* RuSi (Pm-3m), in hydrostatic tension: r2SCAN meta-GGA (remark: past the first instability in r2SCAN) mean stress σm in hydrostatic tension at 18% mean normal strain 40.2 GPa